According to CCSD(T) with measured sublimation enthalpies and rev-vdW-DF2's formation energy of the solid, the reaction Ni(Me-amd)2(g) + Si2H6(g) → NiSi2(s) + HMe-amd(g) + CH3NCCH2(g) + CH2NH(g) + 3 H2(g) (HMe-amd: N,N'-dimethylacetamidine, Me-amd: N,N'-dimethylacetamidinate) has a reaction enthalpy at 298 K of 0.06 eV.

According to CCSD(T) with measured sublimation enthalpies, the reaction Mo(C6H6)(CO)3(g) + 3/4 CH3CH2OH(g) → Mo(s) + 5/4 C6H6(g) + 3/4 CH3CHO(g) + 3/2 CO2(g) has a reaction enthalpy at 298 K of -1.04 eV.

At the CCSD(T) with measured sublimation enthalpies level, the reaction IrCp(CO)2(g) + 5/4 NH3(g) → Ir(s) + 3/4 CpH(g) + 5/4 HCN(g) + 2 CO(g) + 3/2 H2(g) shows a reaction enthalpy at 298 K of 2.90 eV.

At the ωB97M(2) with measured sublimation enthalpies level, the reaction Rh(CH2CHCH2)3(g) + 9 O2(g) → Rh(s) + 9 CO2(g) + 15/2 H2(g) (remark: the same calculation in ωB97M-V missed its lab check) shows a reaction enthalpy at 298 K of -38.34 eV.

According to CCSD(T) with measured sublimation enthalpies, the reaction Ru(C6H6)(tmm)(g) + 4 CH3CH(CH3)OH(g) → Ru(s) + 4 CH3C(CH3)O(g) + 5 C2H4(g) (tmm: trimethylenemethane) has a reaction enthalpy at 298 K of 2.19 eV.

According to ωB97M(2) with measured sublimation enthalpies and rev-vdW-DF2's formation energy of the solid, the reaction TiCpCl3(g) + 21/4 SiH3Cl(g) → TiSi2(s) + CpH(g) + 7/4 SiHCl3(g) + 3/2 SiCl2(g) + 13/2 H2(g) (remark: the same calculation in ωB97M-V missed its lab check) has a reaction enthalpy at 298 K of 2.10 eV.